First-principles data

## Fe2CaB6 in No. 71
r2SCAN results
density: 4.49 g/cm³
energy above competing phases: 43 meV/atom
cohesive energy: 5.75 eV/atom
states at Fermi level: 0.17 per eV per atom